First-principles data

Formula; System; Method; Remark; Result
short-circuited W(110)/Hf₀.₅Zr₀.₅O₂(001)/W(110) capacitor with a polar Pca2_1 film; 8-cation-layer film, cation-ordered, strained bcc W electrodes matching the film, abrupt single domain, cubic fluorite taken as zero polarization, Ta in place of W in the top electrode's first plane, the top interface at the head of P; TASK on r²SCAN+rVV10 geometries; the same calculation in HSE06 missed its lab check; "φ_Bn at the interface where P points from the electrode into the film 1.81 eV; φ_Bn at the interface where P points from the film into the electrode 1.69 eV; hole Schottky barrier height with polarization pointing away from the interface 3.53 eV; Schottky barrier for holes Φ_Bp (P toward the contact) 3.65 eV"
a shorted capacitor of polar (Pca21) HfO2 (001) between N-ended WN(0001) electrodes; 8 cation planes thick, NiAs-type WN strained to fit the film, abrupt single-domain model, polarization counted from cubic fluorite; RPBE on r²SCAN+rVV10 geometries; "the same calculation in HSE06 missed its lab check; the electrode is strained by up to 6.7%; an electrode reconstructed"; "φ_Bn at the interface where P points from the electrode into the film 1.60 eV; Schottky barrier for holes Φ_Bp (P toward the contact) 0.07 eV"